{"compound": "yttrium bismuth oxide (YBiO₃)", "space_group": "No. 161", "method": "r2SCAN+rVV10", "bulk modulus B [GPa]": 71}
{"compound": "intermetallic LiRh", "space_group": "No. 221", "method": "r2SCAN", "bulk modulus B [GPa]": 109}
{"compound": "MnIr4", "space_group": "I4/m", "method": "r2SCAN", "bulk modulus B [GPa]": 298}
{"compound": "NdBiO₂Cl₂", "space_group": "No. 99", "method": "r2SCAN+rVV10", "bulk modulus B [GPa]": 82}
{"compound": "calcium copper silicide (Ca₄Cu₃Si)", "space_group": "No. 25", "method": "r2SCAN", "bulk modulus B [GPa]": 43}
{"compound": "PtB", "space_group": "R-3m", "method": "r2SCAN", "bulk modulus B [GPa]": 204}
{"compound": "palladium selenide (Pd₄Se)", "space_group": "No. 114", "method": "r2SCAN+rVV10", "bulk modulus B [GPa]": 160}
{"compound": "GdCoSi", "space_group": "Pnma", "method": "r2SCAN", "bulk modulus B [GPa]": 94}
{"compound": "Zr2Co2Ga", "space_group": "P4/mbm", "method": "r2SCAN", "bulk modulus B [GPa]": 131}
{"compound": "L12 Pt3In", "space_group": "Pm-3m", "method": "r2SCAN", "bulk modulus B [GPa]": 220}
{"compound": "tetragonal NbRu", "method": "r2SCAN", "bulk modulus B [GPa]": 249}
{"compound": "alpha-zirconium tungstate", "measured": "bulk modulus = 72.5 GPa (cubic)", "method": "r2SCAN", "bulk modulus B [GPa]": 100}
{"compound": "Li2Rh2C", "space_group": "P4/mmm", "method": "r2SCAN+rVV10", "bulk modulus B [GPa]": 127}
{"compound": "intermetallic Mn₃Zn₁₁", "space_group": "No. 71", "method": "r2SCAN", "bulk modulus B [GPa]": 88}
{"compound": "lithium chromium oxide (Li₈CrO₆)", "space_group": "No. 185", "method": "r2SCAN", "bulk modulus B [GPa]": 81}
{"compound": "Ag₂Ga₂Te₃Se", "space_group": "No. 5", "method": "r2SCAN+rVV10", "bulk modulus B [GPa]": 52}
{"compound": "intermetallic ThSc₂", "space_group": "No. 63", "method": "r2SCAN", "bulk modulus B [GPa]": 54}
{"compound": "magnesium rhenium carbide (Mg₃₁ReC₄₈)", "space_group": "No. 8", "method": "r2SCAN", "bulk modulus B [GPa]": 119}
{"compound": "MgZnSeS", "space_group": "No. 156", "method": "r2SCAN", "bulk modulus B [GPa]": 62}
{"compound": "Sr2PdCu", "space_group": "P21/m", "method": "r2SCAN+rVV10", "bulk modulus B [GPa]": 37}
{"compound": "Lu4Hf3O12", "space_group": "P-1", "method": "r2SCAN", "bulk modulus B [GPa]": 185}
{"compound": "cadmium zinc gold telluride (Cd₁₁Zn₄AuTe₁₆)", "space_group": "No. 121", "method": "r2SCAN+rVV10", "bulk modulus B [GPa]": 46}
{"compound": "platinum monosilicide (PtSi)", "space_group": "No. 129", "method": "r2SCAN", "bulk modulus B [GPa]": 196}
{"compound": "TaBSe", "space_group": "No. 63", "method": "r2SCAN+rVV10", "bulk modulus B [GPa]": 83}